crystal, space group, case, functional, remark, result
rutile SnO2, P42/mnm, "C on O's site, in its lowest form at each charge", DFT (r2SCAN), not checked against measurements, "relaxation volume (charge +2, Fermi level at the valence band top) 5.8 Å³; relaxation volume (charge +2, Fermi level at the conduction band bottom) 23.0 Å³; slope of the formation energy with tensile biaxial strain in the (001) plane (charge +2, Fermi level at the valence band top) 27 meV/%; slope of the formation energy with tensile strain under uniaxial stress along [100] (charge +2, Fermi level at the valence band top, minimum over orientations) -27 meV/%; slope of the formation energy with tensile strain under uniaxial stress along [100] (charge +2, Fermi level at the valence band top, maximum over orientations) 38 meV/%"
amorphous InGaZnO4 (cooled at 270 K/ps), -, "Zn atom (bonded to 4 O; 3.90 Å from the defect) at an O vacancy (charge 0; the missing O was bonded to 2 In and 1 Zn; nearest metals Zn at 1.7 Å, In at 1.9 Å, In at 2.4 Å, Zn at 2.9 Å and Zn at 3.1 Å)", LAK on r²SCAN geometries, such values missed their lab check; a learned potential made the glass, quadrupole coupling C_Q of ⁶⁷Zn -27.1 MHz
"hydroxylated monoclinic HfO2(-111) surface (2.3 terminal OH/nm², 2.3 bridging OH/nm²)", -, "surface O atom (bonded to Hf, and to Si of the adsorbate; accepting an H bond from O; level with the adsorbate-free surface's top heavy atom) beside the adsorbed product of the step O-SiMe2(NMe2)* + H2O → O-SiMe2(OH)* + HNMe2 (earlier: SiMe2(NMe2)2 binds at O-H and loses NMe2 as HNMe2), areal coverage of 0.76 per square nanometer", r²SCAN+rVV10, the product may have lower forms, bond length O-Hf 2.05 Å; bond length O-Si (to the adsorbate) 1.62 Å; hydrogen-bond length from H to its acceptor (accepted from O) 2.12 Å
bare TiN(100), -, "reaction Hf(NMe2)4 → Hf(NMe2)3* + NMe2* (dissociative adsorption), 1.16 nm² cell", r²SCAN+rVV10, crowded by its periodic images; its electronic state is in doubt, Bader charge of the reacting Ti atom at the transition state 1.87 e; Bader charge of the reacting Hf atom at the transition state 2.22 e
gas-phase reaction AlEt2Cl → AlHEtCl + C2H4, -, -, ωB97M(2)//PBE0-D3(BJ), not checked against measurements, reaction enthalpy at 298 K 124.8 kJ/mol
diamond cubic silicon, -, Y substitutional, DFT (r2SCAN), -, "unpaired electrons (charge +1) 0.0; unpaired electrons (charge 0) 1; unpaired electrons (charge -1) 0.0; local moment on the Y atom (charge 0, in its PAW sphere) 0.08 μB"
six-coordinate site of α-AlF3(01-12), -, "ligand transfer F* + AlCl(CH3)2 → CH3* + AlFCl(CH3), which hands CH3 to a top Al atom (originally bonded to 6 F), 1.92 nm² slab cell", r²SCAN+rVV10, the saddle may be that of another motion, Bader charge of the reacting F atom at the transition state -0.92 e; Bader charge of the reacting C atom at the transition state -0.75 e
Pca2_1 HfO2:Sn with 3.12% Sn on the cation sublattice and 1.56% uncompensated O vacancies on the O sublattice, -, "unstressed, one Hf31SnO63 SQS, uniform polarization inversion, polar → tetragonal → reversed polar", HSE06 on r²SCAN+rVV10 geometries, not checked against measurements, switching barrier 69.3 meV per formula unit
amorphous SiO2 with 4.1 OH per nm², -, "band of the O-H stretch of OH bonded to Si (2 modes per cell) at the reacting site before the step O-H* + Si(nPr)Cl3 → O-Si(nPr)Cl2* + HCl, 1.5 nm² cell", rev-vdW-DF2, "one small patch, and a learned potential made the glass", mean length of the stretching bonds 0.970 Å
the aqueous oxidation of the Ge-Ge bond of Ge(GeH3)(OH)2-GeH3 (a cluster model of germanium) by peracetic acid, -, "3 further explicit waters, etchant at 1 mol/L, multistep oxidation", ωB97M-V/SMD//B3LYP-D4, this method missed its lab check; ωB97M-V's barriers for Ge and SiGe are far above those from measured etch rates, gas-phase electronic part of the Gibbs energy barrier at 25 °C 25.8 kJ/mol; continuum solvation part of the Gibbs energy barrier at 25 °C 24.4 kJ/mol; zero-point part of the Gibbs energy barrier at 25 °C 6.1 kJ/mol; thermal enthalpy part of the Gibbs energy barrier at 25 °C -4.2 kJ/mol; entropic (-TΔS) part of the Gibbs energy barrier at 25 °C 64.1 kJ/mol
β-silicon nitride, P63/m, "Os replacing Si, total magnetization (μB): 2 for q = +2, 1 for q = +1", HSE06 + one-dimensional multiphonon theory, "the spin is unsure; such values missed their lab check badly, and real capture can be far faster", direct multiphonon capture cross-section at 300 K (hole capture at charge +1) 1.2e-20 cm²; direct multiphonon capture cross-section at 150 K (hole capture at charge +1) 8.4e-22 cm²; direct multiphonon capture cross-section at 450 K (hole capture at charge +1) 4.1e-20 cm²; direct multiphonon capture coefficient at 300 K (hole capture at charge +1) 1.4e-13 cm³/s; activation energy of the capture cross-section near 300 K (hole capture at charge +1) 0.09 eV
an O vacancy near the interface of amorphous HfO2 on amorphous InGaZnO4, -, "5.2 Å into the amorphous InGaZnO4 from interface 2, at a site bonded to 1 Ga + 2 In", hybrid DFT (HSE06), one site in one model, "net spin moment (charge state 0) 0.00 μB; shortest distance across the vacancy, Ga-In (charge state 0) 2.70 Å"